1. MgCdGe2As4 in I-4, +2% uniaxial strain along [100], other dimensions held: PBEsol E(ε) − E(0) 2.630 meV per atom, σ_uniaxial (tensile > 0) 1.688 GPa
2. hexagonal calcium rhodium gallium germanide (CaRh₃GaGe) in #187: AM05 (remark: doubtful) near-Fermi-level density of states (DOS, window half-width ≈ 0.2 eV) 0.621 states/eV per atom